Computed values

Task: estimate the optB88-vdW result for Ba2TiSnO6 [Pmm2] (remark: doubtful: it includes the strain energy of another functional's geometry).
Answer: heat of formation -2.97 eV atom⁻¹

Task: estimate the PW91 result for RbLaCuO₃ [Imm2].
Answer: heat of formation -1.90 eV atom⁻¹

Q: What does GGA-PBEsol give for α-zirconium monosilicide?
A: The heat of formation is -1.03 eV atom⁻¹.
Measurements on ZrSi (Pnma) find a formation enthalpy of -37 kcal/mol (FeB type, 298 K).

Task: estimate the DFT-LDA result for SnHg₃Se₃Te [P4mm].
Answer: heat of formation -0.19 eV atom⁻¹